compound & symmetry & case & method & remark & result \\
\hline
Mg$_2$CdZnO$_4$ & P4/mmm & neutral fluorine in an interstitial position, 32-atom cell & PBEsol & doubtful & net magnetic moment of the simulation cell (spin only) 0.297 μB; largest local spin magnetic moment μ$_{spin}$ 0.105 μB \\
AgCd$_2$CCl & Pm & substitutional nickel on the silver site, 1 in 6 & PBE & - & net magnetic moment of the simulation cell (spin only) 1 μB; largest local spin magnetic moment μ$_{spin}$ 0.605 μB \\
GeSiN$_2$O & Cm & substitutional chlorine on the oxygen site (next to 2 Ge), 1 in 6 & PBE & doubtful & net magnetic moment of the simulation cell (spin only) 0.185 μB; largest local spin magnetic moment μ$_{spin}$ 0.022 μB \\
Ga4SeS3 & P3m1 & Cd substituting for Ga (site 3 of 4), 1 in 16 & PBE+D3(BJ) & doubtful: the moment doesn't fit the electron count, so bands are partly filled on this k-mesh & net magnetic moment of the simulation cell (spin only) 0.560 μB; largest local spin magnetic moment μ$_{spin}$ 0.031 μB \\
ordered Mg$_{0.2}$Zn$_{0.8}$O & R3m & neutral zinc vacancy (site 4 of 4), 30-atom cell & PBEsol & doubtful: the moment doesn't fit the electron count, so bands are partly filled on this k-mesh & net magnetic moment of the simulation cell (spin only) 1.838 μB; largest local spin magnetic moment μ$_{spin}$ 0.305 μB \\
MgZn$_7$S$_6$Se$_2$ & P3m1 & substitutional antimony on the sulfur site (site 6 of 6), 5.56% Sb & r²SCAN & doubtful: the moment doesn't fit the electron count, so bands are partly filled on this k-mesh & net magnetic moment of the simulation cell (spin only) 0.757 μB; largest local spin magnetic moment μ$_{spin}$ 0.191 μB \\
ordered Ga$_{0.25}$Al$_{0.75}$N & P$\bar{4}$3m & neutral nitrogen vacancy, 32-atom cell & PBEsol+D3(BJ) & - & net magnetic moment of the simulation cell (spin only) 0.997 μB; largest local spin magnetic moment μ$_{spin}$ 0.118 μB \\
hexagonal Na3Sb & P63/mmc & Pb substituting for Na (11-fold site), 1 in 18 & RPBE & - & net magnetic moment of the simulation cell (spin only) 1 μB; largest local spin magnetic moment μ$_{spin}$ 0.121 μB \\
ZrVF$_6$ & I4/mmm & substitutional molybdenum on the vanadium site, 1 in 4 & PBEsol & - & net magnetic moment of the simulation cell (spin only) 1 μB; largest local spin magnetic moment μ$_{spin}$ 2.087 μB \\
K$_2$SbNbO$_6$ & Pmm2 & neutral potassium vacancy, 40-atom cell & r2SCAN+rVV10 & doubtful: the moment doesn't fit the electron count, so bands are partly filled on this k-mesh & net magnetic moment of the simulation cell (spin only) 0.701 μB; largest local spin magnetic moment μ$_{spin}$ 0.051 μB \\
ordered MoS$_{0.5}$Se$_{1.5}$ & P3m1 & substitutional vanadium on the molybdenum site (next to 6 Se), 1 in 8 & PBE+D3(BJ) & doubtful: the moment doesn't fit the electron count, so bands are partly filled on this k-mesh & net magnetic moment of the simulation cell (spin only) 0.688 μB; largest local spin magnetic moment μ$_{spin}$ 0.264 μB \\
In$_2$Ga$_2$P$_3$As & R3m & substitutional germanium on the phosphorus site (site 1 of 3), 8.33% Ge & r2SCAN+rVV10 & doubtful & net magnetic moment of the simulation cell (spin only) 0.358 μB; largest local spin magnetic moment μ$_{spin}$ 0.029 μB \\
gallium nitride (GaN) & I$\bar{4}$m2 & substitutional germanium on the nitrogen site, under -2.4% of biaxial strain in the (001) plane, 1 in 16 & PBE & doubtful: the moment doesn't fit the electron count, so bands are partly filled on this k-mesh & net magnetic moment of the simulation cell (spin only) 0.809 μB; largest local spin magnetic moment μ$_{spin}$ 0.102 μB \\
ordered Ge$_{1.5}$Si$_{1.5}$N$_4$ & C2 & neutral nitrogen vacancy (site 4 of 4), 28-atom cell & TPSS & doubtful & net magnetic moment of the simulation cell (spin only) 1 μB \\
In$_2$AlAs$_2$Sb & P3m1 & substitutional magnesium on the indium site (next to 3 As and 1 Sb), under -1.6% of biaxial strain in the (0001) plane (on the ordered crystal's own axes), 25% Mg & PBE & doubtful & net magnetic moment of the simulation cell (spin only) 0.000 μB; largest local spin magnetic moment μ$_{spin}$ 0.000 μB \\
SnGeS$_3$Se & P1 & substitutional arsenic on the sulfur site (site 1 of 3), 1 in 18 & r²SCAN & - & net magnetic moment of the simulation cell (spin only) 1 μB; largest local spin magnetic moment μ$_{spin}$ 0.345 μB \\